{"formula": "single tungsten adatom on Cu(111) whose surface layer is a quarter Ge", "xc": "r2SCAN+rVV10", "remark": "functionals disagree on its spin; the added element's arrangement is assumed", "distance to the nearest Cu atom (at the easiest hop's saddle) [Å]": 2.37, "height above the clean surface's outermost atom (at the easiest hop's saddle) [Å]": 1.66, "Bader charge (at the easiest hop's saddle) [e]": 0.34, "magnitude of its Hirshfeld spin moment (at the easiest hop's saddle) [μB]": 3.22}